| compound | case | functional | remark | result |
|---|---|---|---|---|
| bare bixbyite In2O3(111) | Cl atom (in Cl3Zr; bonded to Zr) of reacted ZrCl4 (split into Cl3Zr (on In and O) and Cl (on In)), coverage 0.56 per nm² | PBEsol ΔSCF on r2SCAN+rVV10 geometries | its lab check passed, but had no case like this; other products may be lower | Cl 2p3/2 binding energy (referenced to the vacuum level of the adsorbate-free surface, calibrated to one measured line) 203.69 eV |
| fluorinated α-Al2O3(1-102) (8.2 nm⁻² terminal F, 8.2 nm⁻² bridging F) | Cl atom (in Cl3Hf; bonded to Hf; one of 3 alike) of reacted HfCl4 (split into Cl3Hf (on F) and Cl (on Al)), coverage = 0.82/nm2 | PBEsol ΔSCF on r2SCAN+rVV10 geometries | its lab check passed, but had no case like this; the surface is metastable, as it has a lower form; other products may be lower | Cl 2p3/2 binding energy (referenced to the vacuum level of the adsorbate-free surface, calibrated to one measured line) 207.37 eV |
| bare (101) surface of anatase TiO2 | Cl atom (bonded to Ti) of intact adsorbed TiCl4, coverage = 0.86/nm2 | PBEsol ΔSCF on r2SCAN+rVV10 geometries | its lab check passed, but had no case like this | Cl 2p3/2 binding energy (referenced to the vacuum level of the adsorbate-free surface, calibrated to one measured line) 203.43 eV |
| Si0.5Ge0.5(100)-(2×1):H with one H per dimer atom | Cl atom (bonded to Ta; Cl-Ta 2.26 Å) of intact adsorbed TaCl5, coverage = 0.82/nm2 | PBEsol ΔSCF on r2SCAN+rVV10 geometries | its lab check passed, but had no case like this; one random arrangement of the alloy | Cl 2p3/2 binding energy (referenced to the vacuum level of the adsorbate-free surface, calibrated to one measured line) 204.32 eV |
| uncovered (111) face of rhodium | Cl atom (in Cl3W; bonded to W) of the adsorbed product of the step WCl4* → WCl3* + Cl* (earlier: WCl5 dissociates at its bond to Cl), coverage = 1.01/nm2 | RPBE ΔSCF on r2SCAN+rVV10 geometries | its lab check passed, but had no case like this; the product may have lower forms | Cl 2p3/2 binding energy (referenced to the Fermi level, calibrated to one measured line) 198.11 eV |
| hydroxylated wurtzite ZnO(10-10), with 3.0 terminal OH, 3.0 bridging OH and 3.0 H2O per nm² | Cl atom (bonded to Zn of the surface; accepting 2 H bonds from O) of reacted SiMe3Cl (split into C3H10OSi (with OH from the slab, with no bond to the surface) and Cl (on Zn)), coverage 0.75 per nm² | r2SCAN ΔSCF on r2SCAN+rVV10 geometries | its lab check passed, but had no case like this; other products may be lower | Cl 2p3/2 binding energy (referenced to the vacuum level of the adsorbate-free surface, calibrated to one measured line) 203.41 eV |
| clean monoclinic HfO2(001) slab | Cl atom (in Cl4Si2; bonded to Si; one of 4 alike) of reacted Si2Cl6 (split into Cl4Si2 (on O) and 2 × Cl (on Hf)), coverage = 0.95/nm2 | HSE06 ΔSCF on r2SCAN+rVV10 geometries | its lab check passed, but had no case like this; the surface is metastable, as it has a lower form; other products may be lower | Cl 2p3/2 binding energy (referenced to the vacuum level of the adsorbate-free surface, calibrated to one measured line) 204.57 eV |
| Al2O3/Ga-terminated GaAs(001) | added Cl atom (bonded to 1 Ga at 2.22 Å; 0.5 Å into the amorphous Al2O3 from the interface) at a Ga dangling bond (backed by two As and one O) with added Cl (charge 0; 0.2 Å into the GaAs from the interface) in a stack | HSE06 ΔSCF | atoms' shifts narrowly missed their lab check; one small model of the interface | Cl 2p3/2 core-level energy below the GaAs valence band maximum, with one-point calibration to experiment 198.10 eV |